Simulation summary

monoclinic CsNd2CuSe4 (cesium neodymium copper selenide) (C2/m); HSE06; volume: 30 A^3/atom
AuBaC$_6$ (R3m, no. 160); r²SCAN+rVV10; net spin moment: 0.0 μB per atom
Ga$_8$CuNa$_7$Si$_{16}$O$_{48}$ (C2, no. 5); r2SCAN; net spin moment: 0.0 μB per atom
Mg$_5$GdSr$_5$NaO$_{12}$ (P2$_1$/m, no. 11); r2SCAN; modulus of elasticity in shear: 65 GPa; Young's modulus E: 163 GPa
Mn8Ir9Au5Al4 (Amm2); r2SCAN; maximum local magnetic moment: 4.10 Bohr magnetons; J$_s$: 0.00 T; absolute value of the spin polarization at E$_F$: 4 %; energy gain of the FM state over the most stable alternative spin configuration: -51 meV per magnetic atom
Pt$_3$Zn$_2$O$_8$ (P4$_3$32, no. 212); r2SCAN; formation enthalpy: -0.9 eV atom⁻¹
Ga$_2$ZnSiN$_4$ (Pmn2$_1$, no. 31); r2SCAN; volume: 11 A^3/atom
Ag$_2$TlSe$_2$ (I4/mmm, no. 139); r2SCAN; volume: 25 A^3/atom
Be$_2$RaAs$_2$ (P-3m1, no. 164); r2SCAN; density: 6.05 g cm⁻³; decomposition energy (negative if stable): 152 meV per atom; crystal binding energy relative to isolated atoms: 3.52 eV atom⁻¹
(100)-oriented orthorhombic intermetallic Pr2PdSn6 surface (Cmmm); r2SCAN; surface energy σ: 0.8 J/m²
Sn$_2$RhCa (Cmcm, no. 63), neutral Ca monovacancy, Ca-rich chemical potentials; r2SCAN; E$_f$: 2.6 eV
Ce3Ru2ZnN (Fd-3m); PBEsol; bulk modulus B$_0$: 133 GPa